According to r2SCAN+rVV10, a surface Ni atom (bonded to 6 Al and 4 Ni, and to C of the adsorbate; level with the adsorbate-free surface's top heavy atom) beside reacted CO2 (split into O (on Al and Ni) and CO (on Ni)) on pristine NiAl (110) facet (adsorbed at an areal density of 1.08/nm²) (remark: other products may be lower) has a minimum Ni–Al bond length of 2.41 angstrom, a longest Ni–Al bond length of 2.65 angstrom, a minimum Ni–Ni bond length of 2.73 angstrom, a maximum bond distance r$_{max}$(Ni–Ni) of 3.04 angstrom and a nickel–carbon bond distance to the adsorbate of 1.76 angstrom.